DFT results

the study of a defect (r2SCAN+rVV10, against HSE06's band edges) gives Cu on Zn's site in Cd7ZnTe8 (F-43m) a defect formation enthalpy at mid-gap E_F under the growth conditions most favourable to the defect of 0.16 eV and a defect formation energy at mid-gap on the lowest-energy site under the most favorable growth conditions of 0.16 eV. r2SCAN predicts that the (021) surface plane of NaZr3N4 (Cmmm, No. 65) (remark: on (021), N next to Zr, H to N, Na and Zr) has a NH3 dissociation barrier relative to the adsorbed molecule at the r2SCAN level of 0.44 eV and a r2SCAN transition-state energy for NH3 dissociation of -0.33 eV. PBEsol gives InV3O9 (C2/c, No. 15) (element: O) (remark: with PBEsol standing in) an average ¹⁷O isotropic shielding of -406 ppm. r2SCAN+rVV10 gives SrCu2Sn2 (C2/m, No. 12) a mean atomic volume of 22 A^3/atom. derived from HSE06, and from the study of doping limits (r2SCAN+rVV10, against HSE06's band edges) predicts that In5SnSb3Te (P1, No. 1) has a separation of the n-type and p-type Fermi-level pinning energies of 0.30 eV. r2SCAN+rVV10, from the elastic constants gives HgInGaS4 (I-4) a longitudinal elastic wave velocity of the polycrystalline aggregate of 3.55 km s⁻¹, a transverse elastic wave velocity v_t of the polycrystalline material of 1.87 km s⁻¹ and a θ_D from the elastic constants C_ij of 212 K. r2SCAN predicts that Ho3Pt2Ga9 (Immm, No. 71) (remark: −2.03 eV on another face) has a sulfur adsorption energy calculated with the r²SCAN functional of -2.501 eV. evGW0 from r2SCAN gives BaCaTe4 (P4/nbm) a smallest direct gap from eigenvalue self-consistent GW0 of 2.13 eV. r2SCAN gives SrPdIn6 (P4/mmm, No. 123) a formation energy from the elements of -0.4 eV atom⁻¹. HSE06 gives Zr3WN6 (Iba2, No. 45) a calculated E_g (direct) of 2.39 eV and a bandgap calculated with spin–orbit coupling (SOC) of 2.36 eV. r2SCAN predicts that Sc2BiSe (P-6m2) has an incompressibility of 71 GPa. r2SCAN gives Ag40Au15Al (P1, No. 1) a net magnetic moment μ of 0.0 μ_B/atom.